{"compound": "Cr5 Mg1 Se8", "space_group": "I4̄m2", "system": "molybdenum replacing chromium (4-fold site), 1 in 10", "method": "r²SCAN", "spin polarization ratio near the Fermi energy [%]": 99.96, "net spin magnetisation per cell [μB]": 32, "maximum atom-resolved spin moment [μB]": 3.862}
{"compound": "Hf1 Os1 P1", "space_group": "P31m", "system": "selenium replacing phosphorus (next to 6 Hf and 3 Os), 1 in 9", "method": "SCAN", "remark": "doubtful: it includes the strain energy of another functional's geometry", "energy of substitution [eV]": 2.0}
{"compound": "Au1 Cu1 Hf1 Ti1(110) surface", "space_group": "P4mm", "system": "11.6 Å film", "method": "DFT-LDA", "workfunction [eV]": 4.2}
{"compound": "Au3 Ca4 Sb1", "space_group": "I4/mmm", "method": "mBEEF", "electronic density of states near the Fermi level (within about 0.4 eV) [states/eV per atom]": 0.428}
{"compound": "Hf2TaNb3N6", "space_group": "P3m1", "system": "neutral Nb vacancy (site 1 of 3), 48-atom cell, from the pure elements", "method": "PET-MAD-S 1.6 (machine-learned potential)", "formation enthalpy [eV]": 2.6}
{"compound": "As3 Co3 Ni1 S5", "space_group": "R3", "system": "neutral sulfur monovacancy (site 2 of 3), 24-atom cell", "method": "GGA-PBEsol", "electronic density of states near the Fermi level (within about 0.4 eV) [states/eV per atom]": 0.411}
{"compound": "Ir8 Pt1(100) surface", "space_group": "I4/mmm", "system": "4.1 Å film", "method": "HSE", "electronic density of states near the Fermi level (within about 0.2 eV) [states/eV per atom]": 0.881}
{"compound": "Br6 Mg2 Mn1", "space_group": "P3̄1m", "method": "LAK", "maximum atom-resolved spin moment [μB]": 4.516}
{"compound": "Ge2 Li9 Si1", "space_group": "Immm", "method": "MACE-MPA-0 (machine-learned potential)", "formation enthalpy [eV/atom]": -0.3}
{"compound": "Ac2SiBr2", "space_group": "P-3m1", "system": "sheet, 3 layers", "method": "HSE06+D3(BJ)", "E_vac − E_CBM [eV]": 4.0}
{"compound": "Ni5 O1 S7", "space_group": "Cm", "method": "PBEsol+DMFT", "largest long-lived d-shell local moment in the paramagnetic state [μB]": 0.141, "maximum instantaneous local moment of a d shell [μB]": 1.111, "quasiparticle mass renormalisation": 1.183}
{"compound": "Ag1 Co4 Se8", "space_group": "I4̄m2", "system": "neutral selenium monovacancy (3-fold site), 26-atom cell, from the pure elements", "method": "DFT-LDA", "remark": "doubtful: it includes the strain energy of another functional's geometry", "formation enthalpy [eV]": 2.0}
{"compound": "Al3 Ce1 Ni1 Si1", "space_group": "Cm", "method": "DFT-LDA", "remark": "doubtful: the average over energy may be far from the value at the Fermi level itself, and can even change the other way", "electronic density of states near the Fermi level (within about 0.4 eV) [states/eV per atom]": 1.380}
{"compound": "HfNb2Sn", "space_group": "P21/m", "system": "(010) surface, 7.2 Å film", "method": "r²SCAN", "electronic density of states near the Fermi level (within about 0.2 eV) [states/eV per atom]": 1.143}
{"compound": "Ag2 Au1 Pd4", "space_group": "C2", "method": "r²SCAN", "mean nearest-neighbour (NN) distance of gold for a coordination number of 12 [angstrom]": 2.828, "mean nearest-neighbour (NN) distance of silver for a coordination number of 12 [angstrom]": 2.827}
{"compound": "O6 Sr1 Ta3", "space_group": "R3m", "system": "tungsten replacing tantalum, 1 in 15", "method": "r²SCAN", "electronic density of states near the Fermi level (within about 0.4 eV) [states/eV per atom]": 0.368}
{"compound": "Sb2Te2Se3", "space_group": "C2/m", "method": "r²SCAN+D3(BJ)", "polycrystalline shear modulus in the Voigt-Reuss-Hill approximation [GPa]": 9.74, "Hill-averaged Young's modulus [GPa]": 23.55, "maximum zone-centre vibrational frequency of the computational cell [1/cm]": 227.3, "Poisson's ratio from the Hill-averaged bulk and shear moduli": 0.208}
{"compound": "Bi1 Ga1 Sb2 Te6", "space_group": "P1", "system": "neutral tellurium antisite on the antimony site (site 2 of 2), 30-atom cell", "method": "r²SCAN+D3(BJ)", "mean radial shift ⟨Δr⟩ of the defect's first neighbours (negative if inward) [angstrom]": 0.033, "maximum host-atom displacement [angstrom]": 0.317}
{"compound": "TaCo", "space_group": "P63/mmc", "system": "(10-10) surface, 8.6 Å film", "method": "r²SCAN", "surface energy σ [J/m^2]": 3.1}
{"compound": "As2 U1(010) surface", "space_group": "Pnma", "system": "7.6 Å film", "method": "r²SCAN", "remark": "doubtful: it includes the strain energy of another functional's geometry", "surface energy σ [J/m^2]": 1.0}
{"compound": "B1 La2 Pd6(0001) surface", "space_group": "P3̄m1", "system": "5.3 Å film", "method": "GGA-PBEsol", "remark": "doubtful", "workfunction [eV]": 3.7}
{"compound": "Li3 Nb4 O12 Sr1", "space_group": "Im3̄", "method": "r²SCAN", "lattice parameter a [angstrom]": 7.648}
{"compound": "LiO2", "space_group": "Pa-3", "system": "(001) surface, 9.6 Å film", "method": "GGA-PBEsol", "E_vac − E_CBM [eV]": 4.5}
{"compound": "Ca2Rh", "space_group": "Fm-3m", "system": "(111) surface, 15.7 Å film", "method": "HSEsol", "workfunction [eV]": 2.7}